Simulation summary

FeTe [P42/mmc], transition: Néel by r2SCAN -> energy of the spin-disordered state relative to the magnetically ordered state 23 meV per spin, local magnetic moment ratio m_disordered/m_ordered 101 %, pressure difference Δp (magnetically disordered minus ordered) 0.7 GPa
alpha-Fe2O3, transition: Néel by r2SCAN -> energy of the spin-disordered state relative to the magnetically ordered state 174 meV per spin, local magnetic moment ratio m_disordered/m_ordered 102 %, pressure difference Δp (magnetically disordered minus ordered) 2.9 GPa
L21 Co2MnGe, transition: Curie by PBE -> energy of the spin-disordered state relative to the magnetically ordered state 135 meV per spin, local magnetic moment ratio m_disordered/m_ordered 89 %, pressure difference Δp (magnetically disordered minus ordered) 0.9 GPa
Mn-Pt-Sn compound Mn5PtSn2 [P4/mmm, #123], transition: Néel by PBE -> energy of the spin-disordered state relative to the magnetically ordered state 36 meV per spin, local magnetic moment ratio m_disordered/m_ordered 97 %, pressure difference Δp (magnetically disordered minus ordered) -0.8 GPa
lithium iron oxide (Li2Fe3O5) [P1, #1], transition: Curie by r2SCAN -> energy of the spin-disordered state relative to the magnetically ordered state 9 meV per spin, local magnetic moment ratio m_disordered/m_ordered 100 %, pressure difference Δp (magnetically disordered minus ordered) -0.5 GPa
Fe-Co compound Fe3Co [P4/mmm, #123], transition: Curie by PBE -> energy of the spin-disordered state relative to the magnetically ordered state 256 meV per spin, local magnetic moment ratio m_disordered/m_ordered 81 %, pressure difference Δp (magnetically disordered minus ordered) -4.2 GPa